Within hybrid DFT (HSE06), a defect pair of a missing nitrogen atom and a germanium dopant on a silicon site in beta-Si3N4 (charge -2, spin 1/2, on the N site with 3 Si at a mean 1.74 Å, about Cs symmetry, nucleus: N with 3 Si at 1.71 to 1.78 Å, 3.78 Å from the atom with the most spin, mean of 2 alike) is found to have a nitrogen-14 hyperfine interaction tensor eigenvalue closest to zero of 12.3 MHz, a principal component of A(¹⁴N) with the second-largest magnitude of 12.4 MHz, a principal ¹⁴N hyperfine coupling constant of largest magnitude of 16.8 MHz and a core-polarization contribution to the ¹⁴N isotropic hyperfine coupling constant of -1.15 MHz.